First-principles data

Q: What does DFT (r2SCAN) give for ordered Ta2.5Nb2.5Ru [P2/c] (superlattice with 2/2 periodicity)?
A: The density of electronic states g(E) within roughly 0.4 eV on either side of the Fermi level is 0.710 states/eV per atom.

Task: estimate the DFT (r2SCAN) result for MoS2 [R-3m].
Answer: density of electronic states g(E) within roughly 0.4 eV on either side of the Fermi level 0.438 states/eV per atom

Task: estimate the rev-vdW-DF2 result for Zr2TaAu [P4/mmm].
Answer: density of electronic states g(E) within roughly 0.4 eV on either side of the Fermi level 1.021 states/eV per atom

Q: What does AM05 give for SrNiPtGe [P2/c] (2 + 2 superlattice)?
A: The density of electronic states g(E) within roughly 0.4 eV on either side of the Fermi level is 0.522 states/eV per atom.

Task: estimate the r2SCAN-L result for IrRh2Al3 [P4/mmm].
Answer: density of electronic states g(E) within roughly 0.4 eV on either side of the Fermi level 0.328 states/eV per atom

Q: What does rVV10 give for Pt6SnPb [Fm-3m] (1 + 1 superlattice)?
A: The density of electronic states g(E) within roughly 0.4 eV on either side of the Fermi level is 0.348 states/eV per atom.

Task: estimate the hybrid DFT (HSE06) result for Hf2GaB [R3m].
Answer: density of electronic states g(E) within roughly 0.4 eV on either side of the Fermi level 0.534 states/eV per atom

Task: estimate the rev-vdW-DF2 result for ZrTaNbMoS8 [Pm] (superlattice with 2/2 periodicity).
Answer: density of electronic states g(E) within roughly 0.4 eV on either side of the Fermi level 0.542 states/eV per atom, spin polarization P close to the Fermi level 3.94 % and maximum spin magnetic moment on a single atom 0.262 μ_B

Q: What does SCAN give for Cr2Co [Fd-3m]?
A: The density of electronic states g(E) within roughly 0.4 eV on either side of the Fermi level is 1.002 states/eV per atom.

Q: What does DFT (PBEsol) give for TiMnV4Mo2 [Pmmn] (superlattice with 2/2 periodicity)?
A: The density of electronic states g(E) within roughly 0.4 eV on either side of the Fermi level is 1.063 states/eV per atom.

Q: What does hybrid DFT (HSE06) give for HfZrCSe [P-6m2]?
A: The density of electronic states g(E) within roughly 0.4 eV on either side of the Fermi level is 0.173 states/eV per atom.

Task: estimate the DFT (PBEsol) result for GdYRu2Pd2 [Pmma] (superlattice with 2/2 periodicity).
Answer: density of electronic states g(E) within roughly 0.4 eV on either side of the Fermi level 0.748 states/eV per atom, spin polarization P close to the Fermi level -2.49 % and maximum spin magnetic moment on a single atom 6.810 μ_B

Q: What does LDA+SOC give for Zr4CN2 [I-4m2]?
A: The density of electronic states g(E) within roughly 0.4 eV on either side of the Fermi level is 0.531 states/eV per atom.

Task: estimate the DFT (PBEsol) result for Co3Ga [I4/mmm].
Answer: density of electronic states g(E) within roughly 0.4 eV on either side of the Fermi level 1.321 states/eV per atom, spin polarization P close to the Fermi level -62.23 % and maximum spin magnetic moment on a single atom 1.542 μ_B

Q: What does DFT (r2SCAN) give for ordered Hf0.25Zr0.25Ti0.5Ge2 [Pmm2] (superlattice with 1/1 periodicity)?
A: The density of electronic states g(E) within roughly 0.4 eV on either side of the Fermi level is 0.328 states/eV per atom.

Task: estimate the DFT (PBEsol) result for ordered Hf0.5Zr0.5TiGe [P2_1/m] (superlattice with 2/2 periodicity).
Answer: density of electronic states g(E) within roughly 0.4 eV on either side of the Fermi level 0.795 states/eV per atom

Q: What does DFT-LDA give for Heusler FeCo2Ge [Fm-3m]?
A: The density of electronic states g(E) within roughly 0.4 eV on either side of the Fermi level is 1.049 states/eV per atom, the spin polarization P close to the Fermi level is -64.37 % and the maximum spin magnetic moment on a single atom is 2.891 μ_B.

Task: estimate the SCAN+rVV10 result for CrRu3Zn2 [P4/mmm].
Answer: density of electronic states g(E) within roughly 0.4 eV on either side of the Fermi level 0.872 states/eV per atom, spin polarization P close to the Fermi level 16.58 % and maximum spin magnetic moment on a single atom 1.279 μ_B

Q: What does DFT (PBEsol) give for WCo [Pmma]?
A: The density of electronic states g(E) within roughly 0.4 eV on either side of the Fermi level is 0.898 states/eV per atom.

Q: What does hybrid DFT (HSE06) give for Ba2AgIrS4 [C2/m] (superlattice with 1/1 periodicity)?
A: The density of electronic states g(E) within roughly 0.4 eV on either side of the Fermi level is 0.472 states/eV per atom.

Task: estimate the MS2 result for In2Ga2N3As [P3m1].
Answer: density of electronic states g(E) within roughly 0.4 eV on either side of the Fermi level 0.076 states/eV per atom

Q: What does MS-PBEl give for Zr2SiGe [P21/c] (2 + 2 superlattice)?
A: The density of electronic states g(E) within roughly 0.4 eV on either side of the Fermi level is 0.300 states/eV per atom.

Q: What does DFT-LDA give for Cr3Mo3Si2 [R32] (superlattice with 1/1 periodicity)?
A: The density of electronic states g(E) within roughly 0.4 eV on either side of the Fermi level is 0.650 states/eV per atom.

Q: What does rev-vdW-DF2 give for TaNbTe4 [P3m1] (2 + 2 superlattice)?
A: The density of electronic states g(E) within roughly 0.4 eV on either side of the Fermi level is 0.755 states/eV per atom.